DFT results

compound, symmetry, theory, remark, K_0 [GPa], measured
Nb, -, GFN1-xTB (tight binding), -, 100, "bulk modulus = 175.7 GPa (isothermal, diamond anvil cell XRD)"
CuAlTe2, R-3m, GGA-PBE, -, 62, -
YF3, Pm-3m, GGA-PBEsol, -, 78, -
Cr3InN4, Pm-3m, SevenNet-l3i5 (machine-learned potential), not the ground state, 206, -
Hf2Pt2S7Se, Cm, PET-OMat-S (machine-learned potential), -, 42, -
CuAu-type In0.5Ga0.5As, -, GGA-PBE, -, 54, -
LiCdBi, F-43m, vdW-DF-cx, doubtful: the differences between the cells may be largely numerical noise or rounding, 36, -
ordered Sn0.25Si0.75C, P-43m, PET-MAD-S 1.6 (machine-learned potential), -, 191, -
Y2PN, P4/mmm, GGA-PBE, -, 105, -
Fe3Co3PtNi5, Pm, PET-OMat-S (machine-learned potential), -, 176, -
ScIn2GaO6, R3, SevenNet-l3i5 (machine-learned potential), -, 167, -
NbW2Mo3, C2/m, PET-MAD-S 1.6 (machine-learned potential), -, 188, -
hexagonal-diamond Ge, P63/mmc, vdW-DF-cx, -, 62, Ge (Fd-3m): bulk modulus = 75.8 GPa
W2MoS9, Cmmm, PET-OMAD-S (machine-learned potential), -, 74, -
WMo3S6Se2, P-6m2, PET-OMat-S+D3(BJ) (machine-learned potential), -, 60, -
Zr2Ta3C2N3, I4mm, MACE-MPA-0 (machine-learned potential), -, 311, -